1. rhombohedral InSbSeTe₂ [R3m], 2D sheet, 2-layer slab: LAK (remark: doubtful) electron affinity χ 5.32 eV